Simulation summary

Q: What does a mean-field microkinetic model on RPBE//rev-vdW-DF2 (worse than guessing on published processes) give for the thermal (non-plasma) ALD of Mo on Mo(110), a MoCp2Cl2 half-cycle followed by a H₂ half-cycle (doses: 10 Pa for 2 s then 100 Pa for 10 s, with 5 s purges) (remark: this model missed its lab check; the precursor already loosens a ligand as it lands; the model has no sink for the precursor's carbon, so any that stays limits growth; no growth of Mo, with solid C favoured; that may be false, as this functional puts deposition too far uphill)?
A: The net Mo growth per cycle at 100 °C is 0.00 atoms/nm², the net Mo growth per cycle at 200 °C is 0.00 atoms/nm², the net Mo growth per cycle at 300 °C is 0.00 atoms/nm² and the net Mo growth per cycle at 400 °C is 0.038 atoms/nm².

Task: estimate the PBEsol result for a single Zr adatom at a close-packed step of Cu(100) (remark: the same calculation in r2SCAN+rVV10 missed its lab check on barriers; the adatom is metastable, as it's lower once it enters or rearranges the surface).
Answer: hop barrier on the terrace at the top of the step 0.519 eV, edge-diffusion activation barrier at the lower step edge (hop mechanism) 0.299 eV, interlayer hopping barrier Ea, upper step edge → lower terrace 1.421 eV, Ehrlich–Schwöbel barrier via hopping (saddle-point energy at the step minus that on the terrace) 1.127 eV, descent saddle-point energy for the exchange mechanism, relative to the upper-edge adsorption site 0.235 eV and Ehrlich–Schwoebel barrier for exchange (step-descent saddle energy minus terrace saddle energy) -0.059 eV

Task: estimate the HSE06 result for a C_{O}-Sc_{Zr} pair in monoclinic ZrO₂ (space group #14) (charge 0, spin 1/2, on the O site with 3 Zr at a mean 2.09 Å, about C1 symmetry, nucleus: Sc with 6 O at 2.07 to 2.26 Å and 1 C at 2.30 Å, part of the defect, 2.3 Å from the atom with the most spin) (remark: not checked against measurements; this charge is never the stable one).
Answer: scandium-45 quadrupole coupling constant (QCC) 16.3 MHz and ηQ 0.85

Task: estimate the RPBE//rev-vdW-DF2 result for SiH₂I on Ni/Si-terminated NiSi(111) at an initial Ni adatom coverage of 7.8 × 10¹⁴ cm⁻² (1.16 nm² of surface per periodic cell) (remark: the same calculation in rev-vdW-DF2 missed its lab check on clean surfaces; a bond is so stretched that an adsorbate may be little more than its pieces).
Answer: formation energy w.r.t. SiH₄(g) + HI(g) + H₂(g) -2.33 eV and ΔE_ads relative to the clean surface (positive = weaker adsorption) -1.17 eV

Task: estimate the PBEsol on HSE06 geometries result for a La_{Al}-Cuᵢ pair in α-Al₂O₃ (space group #167) (charge +3, spin 1, about C1 symmetry, nucleus: La with 9 O at 2.12 to 2.89 Å, part of the defect, 4.09 Å from the atom with the most spin) (remark: hardly checked against measurements for such a metal; the isotropic part lacks core polarization).
Answer: isotropic hyperfine constant a_iso of ¹³⁹La 4.48 MHz and lanthanum-139 axial hyperfine parameter b (with A∥ = a + 2b) 5.53 MHz

Task: estimate the optB88-vdW//rev-vdW-DF2 result for the reaction NiCp2* → Ni(Cp)* + (Cp)* on Al-terminated Ni2Al3(10-11) (remark: this method puts whole depositions too far uphill).
Answer: reaction energy with each species adsorbed separately -3.19 eV

Q: What does DD-PBE0 on HSE06 geometries give for an Os_{Ti} center in tetragonal SrTiO₃ (space group #140) (charge +3, spin 1/2, about C1 symmetry, nucleus: Os with 6 O at 1.82 to 1.89 Å, part of the defect and with the most spin) (remark: some of the distortion may be the host's own)?
A: The spin density integrated over the atom's Voronoi cell is 0.577 electrons.

Task: estimate the HSE06 result for interstitial C near the interface of amorphous HfO2 on amorphous InGaZn4O7 (1.1 Å into the amorphous InGaZn4O7 from interface 2, bonded to 3 O at charge +4, bonded to 1 In + 2 O at charge 0, Fermi level at the VBM of amorphous InGaZn4O7, against graphite) (remark: one site in one model; its depth differs with its charge; not checked against measurements).
Answer: E_f (q = +3) -5.25 eV and E_f (q = +2) -3.18 eV